First-principles data

Calculations on an O atom (bonded to 1 In, 1 Ga and 1 Zn at 1.85 to 2.08 Å) in low-density amorphous InGaZnO₄ (5.24 g/cm³) (defect-free, melt-quenched sample 8) with r²SCAN with semicore states (remark: such values missed their lab check; a learned potential made the glass) yield a ¹⁷O quadrupole coupling constant (C_Q) of 4.74 MHz.